Within r²SCAN, Mo2Ni3Pt4 (space group C2/m) is found to have a C11 of 413 GPa, a C12 of 224 GPa, a C13 of 173 GPa, a C22 of 374 GPa, a C23 of 226 GPa and a C33 of 417 GPa.
Within r²SCAN, TlV3O6(SeO3)2 (space group P63) is found to have a C11 of 98.0 GPa, a C12 of 45.8 GPa, a C13 of 12.1 GPa, a C33 of 33.5 GPa and a C44 of 16.4 GPa.
Within r²SCAN, B2O8Sr4 (space group P-1) is found to have a C11 of 74.7 GPa, a C12 of 47.1 GPa, a C13 of 36.3 GPa, a C22 of 138 GPa, a C23 of 57.1 GPa and a C33 of 116 GPa.
monazite europium phosphate was studied in r²SCAN, where its C11 equals 243 GPa, its C12 equals 64.2 GPa, its C13 equals 69.7 GPa, its C22 equals 222 GPa, its C23 equals 70.3 GPa and its C33 equals 191 GPa.
CFeMnSc2Si2 (space group Cm) was studied in r²SCAN, where its C46 equals 1.1 GPa.
Bi3PSr6 (space group P21/c) was studied in r²SCAN+rVV10, where its C46 equals -1.6 GPa.
Within r²SCAN, Cu2H3KO10Se2 (space group C2/m) is found to have a C44 of 31.8 GPa, a C55 of 36.8 GPa, a C66 of 23.6 GPa, a C15 of 21.9 GPa, a C25 of -1.9 GPa and a C35 of 3.3 GPa.
AuGa3Sn4Sr2 (space group P-4m2) was studied in r²SCAN, where its C11 equals 66.2 GPa, its C12 equals 53.5 GPa, its C13 equals 35.9 GPa, its C33 equals 85.9 GPa, its C44 equals 19.3 GPa and its C66 equals 11.4 GPa.
CoNi6Rh2 (space group C2/m) was studied in r²SCAN, where its C11 equals 366 GPa, its C12 equals 178 GPa, its C13 equals 134 GPa, its C22 equals 292 GPa, its C23 equals 189 GPa and its C33 equals 354 GPa.
Within r²SCAN, Ca2Pt6Si (space group C2/m) is found to have a C11 of 270 GPa, a C12 of 107 GPa, a C13 of 113 GPa, a C22 of 271 GPa, a C23 of 117 GPa and a C33 of 220 GPa.
Nb5Ge3 (space group I4/mcm) was studied in r²SCAN, where its C11 equals 370 GPa, its C12 equals 121 GPa, its C13 equals 104 GPa, its C33 equals 317 GPa, its C44 equals 84.4 GPa and its C66 equals 109 GPa.
Within r²SCAN, VAgAu4 (space group Pmmm) is found to have a C44 of 63.5 GPa, a C55 of 42.8 GPa and a C66 of 76.3 GPa.
Au2La3Mg2Si4 (space group Immm) was studied in r²SCAN, where its C44 equals 53.5 GPa, its C55 equals 50.9 GPa and its C66 equals 48.9 GPa.
Si2As2O7 (space group P-1) was studied in r²SCAN+rVV10, where its C11 equals 54.5 GPa, its C12 equals 30.3 GPa, its C13 equals 11.3 GPa, its C22 equals 57.6 GPa, its C23 equals 2.9 GPa and its C33 equals 28.9 GPa.
Al3IrSc6 (space group P21/m) was studied in r²SCAN, where its C11 equals 150 GPa, its C12 equals 52.9 GPa, its C13 equals 35.1 GPa, its C22 equals 156 GPa, its C23 equals 59.0 GPa and its C33 equals 150 GPa.
BaSi2Sr (space group Amm2) was studied in r²SCAN, where its C11 equals 87.0 GPa, its C12 equals 21.7 GPa, its C13 equals 17.5 GPa, its C22 equals 81.6 GPa, its C23 equals 29.2 GPa and its C33 equals 58.0 GPa.
CdPd2Yb2 (space group P4/mbm) was studied in r²SCAN, where its C11 equals 105 GPa, its C12 equals 58.7 GPa, its C13 equals 61.2 GPa, its C33 equals 90.3 GPa, its C44 equals 39.8 GPa and its C66 equals 31.8 GPa.
GaGeZr2 (space group P21/m) was studied in r²SCAN, where its C11 equals 272 GPa, its C12 equals 57.1 GPa, its C13 equals 75.9 GPa, its C22 equals 235 GPa, its C23 equals 93.9 GPa and its C33 equals 203 GPa.
Within r²SCAN+U, CaNiO4Pd (space group Imma) (remark: elastically unstable) is found to have a C11 of 182 GPa, a C12 of 74.6 GPa, a C13 of 146 GPa, a C22 of 231 GPa, a C23 of 135 GPa and a C33 of 190 GPa.
Within r²SCAN, Y4GaPSe2 (space group P2/m) is found to have a C11 of 133 GPa, a C12 of 40.1 GPa, a C13 of 45.9 GPa, a C22 of 133 GPa, a C23 of 51.9 GPa and a C33 of 125 GPa.
Within r²SCAN, Fe4Ni3Pt4 (space group Immm) is found to have a C11 of 333 GPa, a C12 of 178 GPa, a C13 of 125 GPa, a C22 of 257 GPa, a C23 of 198 GPa and a C33 of 313 GPa.
Within r²SCAN, Ga2NiPt3Sc2 (space group P3m1) is found to have a C11 of 220 GPa, a C12 of 146 GPa, a C13 of 111 GPa, a C33 of 222 GPa, a C44 of 48.4 GPa and a C14 of 5.7 GPa.
CoIr4Ga3 (space group I4/mmm) was studied in r²SCAN, where its C11 equals 401 GPa, its C12 equals 157 GPa, its C13 equals 191 GPa, its C33 equals 366 GPa, its C44 equals 120 GPa and its C66 equals 83.7 GPa.
GdLuO3 (space group Pnma) was studied in r²SCAN, where its C11 equals 322 GPa, its C12 equals 117 GPa, its C13 equals 113 GPa, its C22 equals 198 GPa, its C23 equals 110 GPa and its C33 equals 269 GPa.